DFT results

[r2SCAN+SOC] BaPd₄B in Pnma, No. 62, at the r2SCAN equilibrium geometry, lattice constants ordered b < a < c: G/A (ballistic) across (111) = 0.261 ×10¹⁵ S/m²
[HSE06] Ru₅Si₃ in Pbam, No. 55, r²SCAN meta-GGA geometry, axes labelled b, a, c from longest to shortest: G/A (ballistic) across (001) = 0.560 ×10¹⁵ S/m², G/A (ballistic) across (100) = 0.352 ×10¹⁵ S/m², G/A (ballistic) across (010) = 0.292 ×10¹⁵ S/m², G/A (ballistic) across (110) = 0.333 ×10¹⁵ S/m², G/A (ballistic) across (101) = 0.508 ×10¹⁵ S/m², G/A (ballistic) across (011) = 0.534 ×10¹⁵ S/m²
[PBEsol] LaB2C2 in P4/mbm, r2SCAN structure: G/A (ballistic) across (001) = 0.348 ×10¹⁵ S/m², G/A (ballistic) across (100) = 0.487 ×10¹⁵ S/m², G/A (ballistic) across (110) = 0.488 ×10¹⁵ S/m², G/A (ballistic) across (101) = 0.403 ×10¹⁵ S/m², G/A (ballistic) across (111) = 0.419 ×10¹⁵ S/m²
[PBEsol] V₂B₃ in Cmcm, No. 63 (remark: not checked against measurements): G/A (ballistic) across (001) = 0.887 ×10¹⁵ S/m², G/A (ballistic) across (100) = 0.739 ×10¹⁵ S/m², G/A (ballistic) across (010) = 0.615 ×10¹⁵ S/m², G/A (ballistic) across (110) = 0.736 ×10¹⁵ S/m², G/A (ballistic) across (101) = 0.779 ×10¹⁵ S/m², G/A (ballistic) across (011) = 0.882 ×10¹⁵ S/m²
[LAK] YPd₂O₄ in I4₁/a, No. 88, crystal structure from r2SCAN: G/A (ballistic) across (001) = 0.0247 ×10¹⁵ S/m², G/A (ballistic) across (100) = 0.289 ×10¹⁵ S/m², G/A (ballistic) across (110) = 0.375 ×10¹⁵ S/m², G/A (ballistic) across (101) = 0.251 ×10¹⁵ S/m², G/A (ballistic) across (111) = 0.348 ×10¹⁵ S/m²
[r2SCAN+SOC] Re₂P in Pnma, No. 62, at the r2SCAN equilibrium geometry, lattice constants ordered b < a < c: G/A (ballistic) across (111) = 0.529 ×10¹⁵ S/m²
[LAK] Ba₂Pd in Pnma, No. 62, at the r2SCAN equilibrium geometry, lattice constants ordered b < a < c: G/A (ballistic) across (111) = 0.252 ×10¹⁵ S/m²
[r2SCAN] Nb₅N₆ in P6₃/mcm, No. 193, crystal structure from r2SCAN: G/A (ballistic) across (0001) = 0.453 ×10¹⁵ S/m², G/A (ballistic) across (10-10) = 0.362 ×10¹⁵ S/m², G/A (ballistic) across (11-20) = 0.364 ×10¹⁵ S/m², G/A (ballistic) across (10-11) = 0.399 ×10¹⁵ S/m²